titanium chromium germanide (TiCrGe) in I4/mmm | DFT (r2SCAN) | formation energy -0.44 eV/atom
Mg$_{3}$Pd intermetallic in P6$_{3}$/mmc | DFT (PBE) | formation energy -0.40 eV/atom
rubidium manganese sulfide (Rb$_{2}$Mn$_{3}$S$_{4}$) in Ibam | DFT (PBE) | formation energy -0.94 eV/atom
rhombohedral perovskite LaAlO$_{3}$ | DFT (PBE) | formation energy -3.27 eV/atom [observed: formation enthalpy -3588 kJ/mol for La2Al2O6, or -3.7185 eV/atom (298 K)]
CoMnO3(OH) in P21/m | DFT (r2SCAN) | formation energy -1.54 eV/atom
tungsten rhenium osmium boride (WReOsB) in Cmc2$_{1}$ | DFT (r2SCAN) | formation energy -0.16 eV/atom
Cs2Na2TiTe4 in C222 | r2SCAN+rVV10 | formation energy -1.12 eV/atom
Mn$_{6}$Pd$_{3}$Pt$_{7}$ intermetallic in Pm$\bar{3}$m | DFT (r2SCAN) | formation energy -0.54 eV/atom
Mn3In in I4/mmm | DFT (r2SCAN) | formation energy -0.04 eV/atom
CaMgFe4P4 in P4/mmm | r2SCAN+rVV10 | formation energy -0.60 eV/atom
Zr$_{3}$GeO$_{8}$ in I$\bar{4}$2m | DFT (PBE) | formation energy -2.96 eV/atom
BiSeCl in Pnma | DFT (PBE) | formation energy -0.68 eV/atom
K2Li2GeO4 in P-1 | DFT (r2SCAN) | formation energy -2.00 eV/atom
iron fluoride (FeF$_{2}$) in I$\bar{4}$2d | r2SCAN+U | formation energy -2.28 eV/atom [observed: FeF2 (P42/mnm): formation enthalpy -744 kJ/mol]
lead bromide (PbBr$_{3}$) in Pm$\bar{3}$m | r2SCAN+rVV10 | formation energy -0.52 eV/atom
rhombohedral CdGe2Li4Pd in R3m | DFT (r2SCAN) | formation energy -0.43 eV/atom
Rb2NaAgBr6 in I4/m | r2SCAN+rVV10 | formation energy -1.22 eV/atom
CaNi$_{4}$Pt$_{4}$Al$_{4}$ intermetallic in I4/mmm | DFT (PBE) | formation energy -0.64 eV/atom
RbOH·2H$_{2}$O in I4mm | DFT (r2SCAN) | formation energy -1.21 eV/atom [observed: RbOH(H2O)2 (phase not stated): formation enthalpy -251.73 kcal/mol (single crystal, 298 K)]
spinel Lu$_{2}$CdSe$_{4}$ | HSE06+D3 | formation energy -1.69 eV/atom
NdSb$_{7}$Te$_{2}$ in R$\bar{3}$m | r2SCAN+rVV10 | formation energy -0.31 eV/atom
hafnium niobium telluride (Hf$_{2}$NbTe$_{2}$) in I4/mmm | r2SCAN+rVV10 | formation energy -0.69 eV/atom
iron cobalt silicide (Fe$_{5}$Co$_{4}$Si$_{3}$) in P$\bar{3}$m1 | DFT (r2SCAN) | formation energy -0.36 eV/atom
PbFCl-type UOCl | r2SCAN+U | formation energy -2.96 eV/atom [observed: formation enthalpy -833.9 kJ/mol, or -2.881 eV/atom (298.15 K, solution calorimetry)]